## Zr3Co3Ga (Cmcm)
r²SCAN results
volumetric mass density: 7.78 g/cc
E_compound − E_competing phases: 87 meV per atom
E_coh per atom: 5.19 eV per atom
DOS at the Fermi level: 0.68 per eV per atom